Simulation summary

GGA-PBE gives the (11-20) surface of GaAl2As3 (space group P3m1) (8.0 Å film) (remark: doubtful: it includes the strain energy of another functional's geometry) a specific surface energy of 0.69 J m-2.
GGA-PBE predicts that the (0001) surface of ilmenite-type MgSnO3 (space group R-3) (9.4 Å film) (remark: doubtful: it includes the strain energy of another functional's geometry) has a specific surface energy of 0.88 J m-2.
SevenNet-0 (machine-learned potential) gives a (001)-oriented orthorhombic lanthanum indium oxide surface (5.8 Å slab) a specific surface energy of 0.83 J m-2.
GGA-PBEsol gives the (100) surface of Co2Al3 (space group C2/m) (11.1 Å film) a specific surface energy of 1.50 J m-2.
r²SCAN gives a (100)-oriented tetragonal zirconium(IV) oxide surface (10.8 Å slab) (remark: doubtful: it includes the strain energy of another functional's geometry) a specific surface energy of 1.29 J m-2. Measurements on ZrO2 (tetragonal, P42/nmc) find a mean surface energy of 0.9 J/m² (nanostructure, surface enthalpy, nanocrystalline samples, area from XRD crystallite size, oxide melt solution calorimetry).
GGA-PBEsol predicts that a (001)-oriented InSe$_{4}$Ta$_{4}$Te$_{4}$ surface (space group F$\bar{4}$3m) (16.5 Å slab) has a specific surface energy of 0.27 J m-2.
GGA-PBE gives a (11$\bar{2}$0)-oriented GeSe$_{2}$Sn surface (space group R3m) (6.2 Å slab) a specific surface energy of 0.30 J m-2.
revPBE predicts that a (001)-oriented NaCl-type thallium monoiodide surface (10.7 Å slab) has a specific surface energy of 0.03 J m-2.
GGA-PBEsol gives a (101)-oriented CoNiSi$_{4}$ surface (space group P4/mmm) (6.2 Å slab) a specific surface energy of 1.49 J m-2.
GGA-PBE gives a (11$\bar{2}$0)-oriented Al$_{2}$CaSi$_{2}$ surface (space group P$\bar{3}$m1) (4.1 Å slab) (remark: doubtful: it includes the strain energy of another functional's geometry) a specific surface energy of 0.94 J m-2.
r²SCAN predicts that a (110)-oriented AgAl$_{2}$Pd surface (space group Fm$\bar{3}$m) (6.6 Å slab) (remark: doubtful: it includes the strain energy of another functional's geometry) has a specific surface energy of 1.05 J m-2.
GGA-PBEsol predicts that a (100)-oriented Co$_{2}$NiSi$_{6}$ surface (space group Immm) (5.7 Å slab) has a specific surface energy of 1.90 J m-2.
GGA-PBE gives the (10-10) surface of Ti3CN2 (space group P-3m1) (5.2 Å film) a specific surface energy of 2.97 J m-2.
GGA-PBEsol gives the (110) surface of TiSnSe4 (space group Imma) (7.8 Å film) a specific surface energy of 0.29 J m-2.
r²SCAN gives a (11$\bar{2}$0)-oriented AlO$_{6}$ScY$_{2}$ surface (space group P$\bar{6}$m2) (5.3 Å slab) (remark: doubtful: it includes the strain energy of another functional's geometry) a specific surface energy of 1.32 J m-2.
r2SCAN+rVV10 predicts that a (11$\bar{2}$0)-oriented C$_{3}$GePb$_{3}$Sn surface (space group P3m1) (7.9 Å slab) (remark: doubtful: it includes the strain energy of another functional's geometry) has a specific surface energy of 1.00 J m-2.
GGA-PBEsol predicts that a (010)-oriented CuPdSn$_{2}$ surface (space group Pnnm) (3.5 Å slab) has a specific surface energy of 0.95 J m-2.
MACE-MPA-0 (machine-learned potential) gives the (11-20) surface of Li2SnN2 (space group P-3m1) (6.5 Å film) a specific surface energy of 1.22 J m-2.
GGA-PBE predicts that a (11$\bar{2}$0)-oriented molybdenum monophosphide surface (space group P$\bar{6}$m2) (8.1 Å slab) has a specific surface energy of 2.40 J m-2.
r²SCAN predicts that a (010)-oriented HfS$_{4}$Ti surface (space group Pc) (6.2 Å slab) (remark: doubtful: it includes the strain energy of another functional's geometry) has a specific surface energy of 0.25 J m-2.
GGA-PBE predicts that a (11$\bar{2}$0)-oriented As$_{2}$CoNi surface (space group P$\bar{3}$m1) (7.2 Å slab) has a specific surface energy of 0.98 J m-2.
GGA-PBEsol predicts that the (110) surface of NbC (space group F-43m) (8.5 Å film) has a specific surface energy of 2.19 J m-2. Experiment gives NbC (Fm-3m) a mean surface energy of 2.35 J/m².
PET-OMat-S (machine-learned potential) gives the (100) surface of InAg3 (space group I4/mmm) (4.2 Å film) a specific surface energy of 0.72 J m-2.
GGA-PBE gives a (110)-oriented NaCl-type barium monotelluride surface (5.0 Å slab) a specific surface energy of 0.40 J m-2.
GGA-PBE predicts that a (110)-oriented Ag$_{2}$CdLi surface (space group Fm$\bar{3}$m) (6.9 Å slab) (remark: doubtful: it includes the strain energy of another functional's geometry) has a specific surface energy of 0.71 J m-2.
GGA-PBEsol gives a (010)-oriented Ba$_{2}$GeSi$_{3}$ surface (space group Imm2) (4.7 Å slab) a specific surface energy of 0.75 J m-2.
PET-OMat-S (machine-learned potential) predicts that a (010)-oriented Al$_{4}$TaTi surface (space group Amm2) (7.8 Å slab) has a specific surface energy of 1.75 J m-2.
GGA-PBEsol predicts that a (100)-oriented h-Al$_{2}$Ti surface (3.9 Å slab) has a specific surface energy of 1.91 J m-2.
PET-MAD-S 1.6 (machine-learned potential) predicts that a (111)-oriented L12 Co$_{3}$Ta surface (6.3 Å slab) has a specific surface energy of 3.12 J m-2.
SevenNet-0 (machine-learned potential) gives the (100) surface of Mn2AlB2 MAB phase (space group Cmmm) (4.3 Å film) a specific surface energy of 2.51 J m-2.
GGA-PBE predicts that the (11-20) surface of NiTeSe (space group P3m1) (7.4 Å film) (remark: doubtful: it includes the strain energy of another functional's geometry) has a specific surface energy of 0.58 J m-2.
r²SCAN predicts that a (010)-oriented Al$_{2}$N$_{5}$Sc$_{3}$ surface (space group Immm) (6.6 Å slab) (remark: doubtful: it includes the strain energy of another functional's geometry) has a specific surface energy of 1.23 J m-2.